Calculated properties

| Crystal | Space group | Theory | Peak p-type ZT at 600 K with the lattice thermal conductivity scaled from 300 K |
|---|---|---|---|
| MgHgSn2P4 | I-4 | derived from AMSET without the carriers' screening of phonons (r2SCAN's bands fitted to HSE06's, with spin-orbit coupling), and from the phonons' Boltzmann equation (r2SCAN+rVV10) | 0.66 |